Simulation summary

Compound, Space group, System, Theory, Remark, Surface energy [J/m2]
Co3CuAl4, P2/m, "(110) surface, 6.9 Å film", DFT (PBEsol), -, 1.98
Zr8Cu(100), #139, 14.2 Å film, hybrid DFT (HSE06), doubtful: it includes the strain energy of another functional's geometry, 1.82
IrSn4(010), #68, 23.0 Å film, HISS, doubtful: it includes the strain energy of another functional's geometry, 0.77
Tl5BiTe4(110), #12, 8.8 Å film, DFT (LDA), doubtful: it includes the strain energy of another functional's geometry, 0.33